HSE06 on r2SCAN+rVV10 geometries predicts that vacancy-compensated Hf-doped rocksalt Al0.67Sc0.33N (Hf on 6.25% and vacancies on 2.08% of all cation sites) (cell and ions relaxed to zero stress, single Al28Sc16Hf3N48 SQS cell) (remark: this method missed its lab check) has a theoretical band gap (counting any defect levels) of 2.00 eV.
r2SCAN+rVV10 gives monoclinic (P21/c) Hf0.5Zr0.5O2 with Nb on 6.25% of cation sites and N on 3.12% of anion sites (cell and ions relaxed to zero stress, single Hf15Zr15Nb2O62N2 SQS cell) (remark: not checked against measurements) a theoretical band gap (counting any defect levels) of 3.49 eV.
r²SCAN gives N-doped tetragonal (P42/nmc) Hf0.5Zr0.5O2 with N on 9.38% of anion sites and charge-compensating O vacancies on 4.69% of O sites (cell and ions relaxed to zero stress, single Hf16Zr16O55N6 SQS cell) (remark: not checked against measurements) a theoretical band gap (counting any defect levels) of 3.91 eV.
HSE06 on r2SCAN+rVV10 geometries predicts that AbA BcB-stacked Janus bilayer WSSe (Se-W-S/S-W-Se) (atomic planes listed from the bottom, A/B/C for anions and a/b/c for cations) (remark: not checked against measurements) has a theoretical band gap of 1.65 eV.